Simulation summary

Within DFT (r2SCAN), NbPt2 (No. 71) (+1.5% [100]/[001] shear strain) is found to have a calculated band gap Eg of 0.00 eV.

Within BKS (force field), beta-cristobalite O2Si (No. 122) (+2.4% [110]/[001] shear strain) (remark: doubtful) is found to have a ΔE vs. the undeformed cell of 2.272 meV/atom and a τ of 1.759 GPa.

Within PET-MAD-S 1.6 (machine-learned potential), F6InZn (No. 148) is found to have a bulk modulus B of 28 GPa.

Within DFT (PBEsol), AgSb3 (No. 123) (at the lattice parameters of AgIn3) is found to have a basal-plane ρλ of 6.922 10⁻¹⁶ Ω m² and a ρλ figure of merit for c-axis transport of 9.862 10⁻¹⁶ Ω m².

Within r2SCAN+D3(BJ)-ATM, Be2PN3 (Cmc21) (+0.75% uniaxial strain along [001]) is found to have a calculated band gap Eg of 5.50 eV.

Within hybrid DFT (HSE06), AlMo3Nb2 (No. 166) is found to have a ΔEf of -0.13 eV atom⁻¹.

SnPb2SiO8 (C2/m) was studied in DFT (LDA), where its minimum optical phonon frequency ω_min at the Γ point (imaginary modes negative) equals 67.37 1/cm.

Ga2In2SSe3 (No. 6) ((001) in-plane biaxial strain of -2%) was studied in r2SCAN+D4, where its calculated minimum direct band gap equals 1.526 eV.

Within DFT (PBEsol), Ag2CuSn (No. 44) is found to have a mean atomic volume of 16.8 Å³ per atom.

SiGeN2 (Pmn21) was studied in PET-OMat-S (machine-learned potential), where its transverse acoustic velocity vT in polycrystalline form equals 4.253 km/s and its ΘD (elastic) equals 583.6 K.

Within DFT (LDA), AlAsGa2Sb2 (No. 156) is found to have a ΔEf of -0.19 eV atom⁻¹.

Within DFT (PBEsol), AgAlCaMgS4 (No. 82) is found to have a bulk modulus B of 58 GPa.